Simulation summary

| Crystal | Symmetry | Theory | Result |
|---|---|---|---|
| Ag2CuSbO4 | #8 | r²SCAN+rVV10 | density ρ 7.35 g/cm³; energy relative to competing phases 52 meV/atom; energy of cohesion 3.98 eV atom⁻¹; DOS at the Fermi level 0.12 per eV per atom |
| Ni3Fe6TeO15 | #146 | r²SCAN+U | density ρ 5.69 g/cm³; energy relative to competing phases 17 meV/atom |